Calculated properties

DFT-r2SCAN gives cubic ZnS (F-43m) with I on 1.56% of the S sites (4.0×10²⁰ cm⁻³) (periodic array of neutral dopants, at the undoped r2SCAN lattice) (remark: not checked against measurements) a change in Fermi level penetration into the conduction band caused by the spin–orbit interaction (undoped host, rigid-band model, matched electron concentration) of 0.000 eV. DFT-r2SCAN predicts that Be-doped Si (Fd-3m, 3.9×10²⁰ cm⁻³, 0.781 at.% substitutional Be) (periodic array of neutral dopants, at the undoped r2SCAN lattice) (remark: not checked against measurements) has a change in the Fermi level's distance below the VBM on including SOC (rigid bands of the undoped host holding as many holes) of 0.015 eV. DFT-r2SCAN gives cubic SrTiO3 (Pm-3m) with H on 1.23% of the O sites (6.2×10²⁰ cm⁻³) (periodic array of neutral dopants, at the undoped r2SCAN lattice) (remark: not checked against measurements) a change in Fermi level penetration into the conduction band caused by the spin–orbit interaction (undoped host, rigid-band model, matched electron concentration) of 0.009 eV. DFT-r2SCAN gives Si3Ge (P-4m2) with P on 1.04% of the Si sites (3.8×10²⁰ cm⁻³) (ordered alloy, periodic array of neutral dopants, site beside 4 Si, at the undoped r2SCAN lattice, site symmetry -42m) (remark: not checked against measurements; another form is close in energy, and other methods may prefer it) a change in Fermi level penetration into the conduction band caused by the spin–orbit interaction (undoped host, rigid-band model, matched electron concentration) of -0.001 eV.